1. C in Fd-3m, ordered alloy with N on 1 of 16 C sites, neutral C15N cell of symmetry R3m, in shear on (111) along [11-2], other stresses relaxed: r2SCAN (remark: the cell distorts with no load, and only one orientation of that was followed) separation of the carbon–nitrogen neighbours most extended by the load when sheared to 0% strain 1.474 Å, separation of the carbon–nitrogen neighbours most extended by the load when sheared to 1.4% strain 1.480 Å, separation of the carbon–nitrogen neighbours most extended by the load when sheared to 3.5% strain 1.490 Å, separation of the carbon–nitrogen neighbours most extended by the load when sheared to 5.2% strain 1.499 Å, separation of the carbon–nitrogen neighbours most extended by the load when sheared to 6.1% strain 1.505 Å, separation of the carbon–nitrogen neighbours most extended by the load when sheared to 7% strain 1.510 Å
2. AlN in P63mc, ordered alloy with C on 1 of 8 Al sites, wurtzite structure, neutral Al7CN8 cell of symmetry P3m1, in tension along [0001], other stresses relaxed: r2SCAN (remark: run without spin, though a magnetic state lies lower at the highest stress) bond distance r_C–N (bond with the largest elongation, ε_tensile = 0%) 1.527 Å, bond distance r_C–N (bond with the largest elongation, ε_tensile = 1%) 1.540 Å, bond distance r_C–N (bond with the largest elongation, ε_tensile = 2.5%) 1.561 Å, bond distance r_C–N (bond with the largest elongation, ε_tensile = 5%) 1.604 Å, bond distance r_C–N (bond with the largest elongation, ε_tensile = 6.2%) 1.642 Å, bond distance r_C–N (bond with the largest elongation, ε_tensile = 7.5%) 1.681 Å